CaO2 (I4/mmm) by DFT-PBEsol (remark: doubtful: two programs disagree under PBEsol) → calculated band gap 2.92 eV
Rb2Al2AsP (P2/m), 1 + 1 superlattice by DFT-r2SCAN → calculated band gap 0.79 eV